{"formula": "Ba3RhC3N3", "sg": "P63/m", "case": "(0001) surface, 5.7 Å film", "xc": "HSE06", "electron affinity [eV]": 1.4}
{"formula": "TiZr₃S₈", "sg": "R3̄m", "case": "ultrathin sheet, 3 layers thick", "xc": "HSE06+D3", "electron affinity [eV]": 5.5}
{"formula": "AlGa₃N₄(112̄0) slab", "sg": "R3m", "case": "film thickness 7.9 Å", "xc": "HSEsol+SOC", "electron affinity [eV]": 3.5}
{"formula": "NiSrH₆(112̄0) slab", "sg": "R3̄m", "case": "film thickness 7.0 Å", "xc": "HSEsol+SOC", "electron affinity [eV]": 3.2}